Computed values

crystal  space group  case  theory  result
orthorhombic SrGd2NiO5  Immm, no. 71  cell parameters taken from BaGd2NiO5  PBEsol+DMFT  largest long-lived d-shell local moment in the paramagnetic state 1.835 μ_B; largest equal-time local magnetic moment of any d shell 1.888 μ_B
FeIr8  I4/mmm  +1% biaxial strain in the (001) plane  PBEsol+DMFT  largest long-lived d-shell local moment in the paramagnetic state 1.106 μ_B; largest equal-time local magnetic moment of any d shell 2.162 μ_B; effective mass enhancement 1.349
orthorhombic AgFeSnSe4  Imma, no. 74  -  PBEsol+DMFT  largest long-lived d-shell local moment in the paramagnetic state 0.967 μ_B; largest equal-time local magnetic moment of any d shell 1.778 μ_B; effective mass enhancement 1.915
Ta4Rh  I4/m  -3% biaxial strain in the (001) plane  PBEsol+DMFT  largest long-lived d-shell local moment in the paramagnetic state 0.056 μ_B; largest equal-time local magnetic moment of any d shell 1.267 μ_B; effective mass enhancement 1.016
Hf3Zr3Ru4Ir2  P4/mmm  -  PBEsol+DMFT  largest long-lived d-shell local moment in the paramagnetic state 0.085 μ_B; largest equal-time local magnetic moment of any d shell 1.472 μ_B; effective mass enhancement 1.065
trigonal BaRhTeO6  P312, no. 149  -  PBEsol+DMFT  largest long-lived d-shell local moment in the paramagnetic state 0.806 μ_B; largest equal-time local magnetic moment of any d shell 1.410 μ_B
CoNi12Li3  P4/mmm  -  PBEsol+DMFT  largest long-lived d-shell local moment in the paramagnetic state 1.183 μ_B; largest equal-time local magnetic moment of any d shell 1.703 μ_B; effective mass enhancement 2.406
MnCoZn2  I4/mmm  at 3 GPa  PBEsol+DMFT  largest long-lived d-shell local moment in the paramagnetic state 3.112 μ_B; largest equal-time local magnetic moment of any d shell 3.316 μ_B